Q: What does RPBE give for an isolated Ru adatom at the A step of stepped Co(0001) (square microfacet)?
A: The distance to the nearest Co atom (at the step's foot) is 2.44 Å, the Bader charge (at the step's foot) is -0.19 e and the magnitude of its Hirshfeld spin moment (at the step's foot) is 1.76 μB.